Computed values

Within r2SCAN+U, La19Ni11O40 (P1) is found to have a cell volume per atom of 13.5 A^3/atom.
rhombohedral Ca1 Pb1 S2 (R-3m, rhombohedral) was studied in r2SCAN+rVV10, where its cell volume per atom equals 24.7 A^3/atom.